At the DFT-LDA level, Cd3Zn2S5 in I4/mmm (remark: doubtful) shows a density of states within about 0.2 eV of the Fermi level of 0.106 states/eV per atom.
At the DFT-LDA level, WMo₃C₄ in P6₃/mmc (biaxially strained by -1.2% in the (0001) plane) shows a density of states within about 0.4 eV of the Fermi level of 0.312 states/eV per atom, an energy relative to the unstrained cell of 6.686 meV/atom and a mean in-plane stress, positive in tension of -9.272 GPa.
According to DFT (PBE), GeSi₂C₃ in P3m1 has a volume of 11.4 Å³/atom.
According to revTPSS, AlB₂N₂P in P3m1 (remark: doubtful: it includes the strain energy of another functional's geometry) has a formation energy of -0.62 eV/atom.
At the DFT (PBEsol) level, MnFeNi₆ in P4/mmm (+1% biaxial strain parallel to (001), zero out-of-plane strain) shows a mean distance to the nearest neighbour of 2.476 Å, a shortest distance from Mn to its first shell of neighbours of 2.500 Å and a longest distance from Mn to its first shell of neighbours of 2.509 Å.
According to LDA (VWN), SnMoSe4 in P2/m has a density of states within about 0.2 eV of the Fermi level of 0.546 states/eV per atom.
At the DFT-LDA level, In2PAs in R3m (remark: doubtful: it includes the strain energy of another functional's geometry) shows a formation energy of -0.18 eV/atom.
Experiment gives HfN (Fm-3m) a bulk modulus of 260 GPa. According to PET-MAD-S 1.6 (machine-learned potential), rock-salt hafnium nitride has a bulk modulus of 231 GPa.
According to DFT (PBE), KGdSeTe in R3m (biaxially strained by +0.75% in the (0001) plane) has a strain normal to the (0001) plane of -0.543 %.
At the LDA+U level, Mg₄ZrSnO₈ in P2/m shows an electron effective mass of 0.41 m_e.
At the SevenNet-0 (machine-learned potential) level, Ru₂RhPt in P3m1 (under uniaxial strain of -2.4% in the [1-100] direction) shows a volume of 14.5 Å³/atom.
At the HSE06 hybrid DFT level, a sheet of Bi2Te3 shows a theoretical smallest direct gap of 1.859 eV.
According to r2SCAN meta-GGA, KLiNb₂O₆ in R3m (biaxially strained by +0.8% in the (0001) plane) has a lattice constant a of 5.803 Å, a density of 3.454 g/cm³, a mean distance to the nearest neighbour of 1.929 Å, a shortest distance from O to its first shell of neighbours of 1.797 Å, a longest distance from O to its first shell of neighbours of 1.833 Å and a strain normal to the (0001) plane of -0.230 %.
At the PET-OMat-S (machine-learned potential) level, scandium niobate (ScNbO₄) in P-4m2 (9 GPa) shows a volume of 10.5 Å³/atom.
At the PET-MAD-S 1.6 (machine-learned potential) level, Zr₄CdGeC₂ in P-6m2 (remark: without LO-TO splitting) shows a highest zone-center phonon of 566 cm-1.
According to optB88-vdW, Ca₅OSe₄ in I4/mmm has a volume of 23.9 Å³/atom.
At the DFT (PBE) level, Ga₅AlAs₆ in Cm (biaxially strained by -1.5% in the (001) plane) shows a lattice constant a of 6.951 Å, a lattice constant b of 12.04 Å, a lattice constant c of 7.089 Å, a density of 4.887 g/cm³, a mean distance to the nearest neighbour of 2.468 Å and a shortest distance from Al to its first shell of neighbours of 2.459 Å.
According to PBE+D3(BJ), ReSSe in P-3m1 (biaxially strained by -1% in the (0001) plane) has a lattice constant a of 3.125 Å, a lattice constant c of 12.59 Å, a density of 9.276 g/cm³, a mean distance to the nearest neighbour of 2.433 Å, a shortest distance from Se to its first shell of neighbours of 2.587 Å and a longest distance from Se to its first shell of neighbours of 2.587 Å.
According to PBE+D3, Li₃Cd in Fm-3m has a density of states within about 0.2 eV of the Fermi level of 0.433 states/eV per atom and a mean Fermi velocity of 8.115 10⁵ m/s.
At the r2SCAN meta-GGA level, a sheet of BN shows a theoretical band gap of 5.24 eV.
According to PBE+D3(BJ), In₄Te₂SeS in P3m1 (under uniaxial strain of +0.5% in the [11-20] direction) has a volume of 31.2 Å³/atom.
According to PET-OMat-S (machine-learned potential), Pd₂IrNiGe₂ in P-6m2 has a volume of 14.5 Å³/atom.
According to DFT (PBE), MgCa₂TeO₆ in Fm-3m has a formation energy of -2.23 eV/atom.
According to DFT (PBEsol), Ru₄GeSi₃ in R3 (biaxially strained by -3% in the (0001) plane) (remark: doubtful: the gap is so narrow that the bands may be crossed or inverted) has a theoretical band gap of 0.04 eV.